DFT results

We ran DD-PBE0 on HSE06 geometries on the C-Sc pair (CN–ScAl) in wurtzite AlN (#186) (charge 0, spin 1/2, about C3v symmetry, nucleus: N with 4 Al at 1.88 to 1.90 Å, 2.93 Å from the atom with the most spin, mean of 3 alike) and found that its ¹⁴N isotropic hyperfine coupling constant is 6.12 MHz, its axial part b of the ¹⁴N hyperfine interaction (A∥ = a<sub>iso</sub> + 2b) is 2.48 MHz, its ¹⁴N nuclear quadrupole coupling constant is -0.10 MHz and its Voronoi spin population of the atom is 0.044 electrons.